Computed values

compound, space group, case, theory, remark, result
TaTiMo2Si4, "Pm, no. 6", -, HISS, -, DOS near E_F (about ±0.2 eV) 0.315 states/eV per atom
yttrium monochloride, "R-3m, no. 166", -, DFT (r2SCAN), "doubtful: a missing or small moment may come from starting with too little spin, or none", DOS near E_F (about ±0.2 eV) 1.847 states/eV per atom; average Fermi velocity 0.853 10⁵ m/s
Ga3C, "R-3m, no. 166", same cell size and shape as Al3C, LDA (VWN), -, DOS near E_F (about ±0.2 eV) 0.319 states/eV per atom; average Fermi velocity 8.824 10⁵ m/s
Hf2SSeTe2, "P3m1, no. 156", -, LDA (VWN), -, DOS near E_F (about ±0.2 eV) 0.222 states/eV per atom
Ca2ZnNi2, "Immm, no. 71", (100)-plane biaxial strain: +1.6%, DFT (LDA), -, DOS near E_F (about ±0.2 eV) 0.518 states/eV per atom
Nb2WB6, "R-3m, no. 166", same cell size and shape as Mo2WB6, hybrid DFT (HSE06), -, DOS near E_F (about ±0.2 eV) 0.335 states/eV per atom
D022 NbPd3, "I4/mmm, no. 139", -, WC, -, DOS near E_F (about ±0.2 eV) 0.481 states/eV per atom; average Fermi velocity 4.497 10⁵ m/s
ordered Sn0.5Ge0.5, "P-3m1, no. 164", pressurized to 1 GPa, DFT (r2SCAN), -, DOS near E_F (about ±0.2 eV) 0.190 states/eV per atom; average Fermi velocity 4.535 10⁵ m/s; isotropically averaged Drude plasma energy 2.265 eV; intraband plasma frequency ω_p (E ∥ ab) 2.550 eV; intraband plasma energy for polarisation parallel to the c axis 1.544 eV; directionally averaged resistivity–mean free path product 53.38 10⁻¹⁶ Ω m²
LaTi2SnC, "P4/mmm, no. 123", -, DFT (r2SCAN), "doubtful: the cells may be in different spin or electronic states, so their differences needn't come from the stated change", DOS near E_F (about ±0.2 eV) 0.669 states/eV per atom
Sc3Ru2Tl, "P4/mmm, no. 123", -, rev-vdW-DF2, -, DOS near E_F (about ±0.2 eV) 0.474 states/eV per atom
NiCu2Sn2, "P-6m2, no. 187", -, DFT (r2SCAN), -, DOS near E_F (about ±0.2 eV) 0.241 states/eV per atom
YAuAgAl, "F-43m, no. 216", same cell size and shape as YAuAgIn, DFT (LDA), -, DOS near E_F (about ±0.2 eV) 0.433 states/eV per atom; average Fermi velocity 6.828 10⁵ m/s
Mo2RhIr, "Pmmm, no. 47", -, DFT (LDA), -, DOS near E_F (about ±0.2 eV) 0.500 states/eV per atom; average Fermi velocity 6.081 10⁵ m/s
MnNi2Zn4, R-3m, -, DFT (LDA), -, DOS near E_F (about ±0.2 eV) 0.554 states/eV per atom; spin polarisation in the vicinity of the Fermi level -23.65 %; highest spin magnetic moment among all atomic sites 3.175 Bohr magnetons
zirconium ditelluride, "R-3m, no. 166", pressurized to 1.5 GPa, r²SCAN+D3(BJ)-ATM+SOC, -, DOS near E_F (about ±0.2 eV) 0.252 states/eV per atom; average Fermi velocity 4.915 10⁵ m/s
Sc2GeS, "R-3m, no. 166", -, r²SCAN+SOC, -, DOS near E_F (about ±0.2 eV) 0.222 states/eV per atom; average Fermi velocity 5.141 10⁵ m/s